First-principles data

* reduced-density amorphous InGaZnO4 (ρ = 5.24 g cm⁻³), O atom (bonded to 2 Ga and 1 Zn at 1.81 to 2.01 Å), quenched structure 8, no defects: LAK on r2SCAN geometries (remark: such values missed their lab check; a learned potential made the glass) ¹⁷O quadrupole coupling C_Q (eQV_zz/h) 4.49 MHz